Calculations on Al7P5As2 (R3m, no. 160) with SevenNet-l3i5+D3(BJ) (machine-learned potential) yield a frequency of the lowest Γ-point optical mode (negative values denote imaginary frequencies) of 45.96 cm⁻¹.

With GGA-PBEsol, we obtain for ordered Mg0.4Cd0.6S0.6Se0.4 (R3m, no. 160) ((0001) in-plane biaxial strain of +1.5%) a frequency of the lowest Γ-point optical mode (negative values denote imaginary frequencies) of 27.72 cm⁻¹.

With r²SCAN, we obtain for Al5PBi2Sb2 (R3m) (-0.8% biaxial strain in the (0001) plane) a frequency of the lowest Γ-point optical mode (negative values denote imaginary frequencies) of 30.47 cm⁻¹.

With rVV10, we obtain for Nb2SnSe6 (P-3m1, no. 164) a frequency of the lowest Γ-point optical mode (negative values denote imaginary frequencies) of 21.45 cm⁻¹.

Calculations on Lu2C3N6 (R-3c, no. 167) (uniaxially strained by +1.6% along [1-100], zero transverse strain) with GGA-PBEsol yield a frequency of the lowest Γ-point optical mode (negative values denote imaginary frequencies) of 55.26 cm⁻¹, an average high-frequency dielectric constant of 3.908 and a static refractive index n(0) averaged over directions of 1.977.

Calculations on pyrochlore Lu2V2O7 (under uniaxial strain of -2.4% in the [110] direction) with r²SCAN yield a frequency of the lowest Γ-point optical mode (negative values denote imaginary frequencies) of -82.44 cm⁻¹.

Calculations on CaLaPdAg (F-43m, no. 216) with MACE-MPA-0 (machine-learned potential) yield a frequency of the lowest Γ-point optical mode (negative values denote imaginary frequencies) of 38.18 cm⁻¹.

With SevenNet-l3i5 (machine-learned potential), we obtain for MnRu2Sb (Fm-3m, no. 225) a frequency of the lowest Γ-point optical mode (negative values denote imaginary frequencies) of 106.2 cm⁻¹.